DFT results

* OH-terminated amorphous HfO2 (6.7 OH nm⁻²), reaction C4H7O2* + H2O → nPrCOOH + OH* at a full inhibitor layer of butanoic acid (bound by nPrCOOH + OH* → C4H7O2* + H2O; 5.0 per nm²), 10 Pa gas pressure, 1.19 nm² cell: transition-state theory on HSE06-D3(BJ)//r2SCAN+rVV10 (remark: r2SCAN+rVV10 missed its lab check on layers' densities and losses; an upper limit; one patch of a glass that a learned potential made; the adsorbed product is no minimum; the loss may only thin the layer; the products lie above the transition state; the saddle covers only an earlier part of the step; the saddle may be that of another motion; the top comes before the co-reactant splits; with estimated vibrations) log10 of the net rate per site in s⁻¹ at 150 °C, ignoring competing reactions -8.1, log10 of the net rate per site in s⁻¹ at 250 °C, ignoring competing reactions -5.2, log10 of the net rate per site in s⁻¹ at 350 °C, ignoring competing reactions -3.3, log10 of the net rate per site in s⁻¹ at 450 °C, ignoring competing reactions -1.9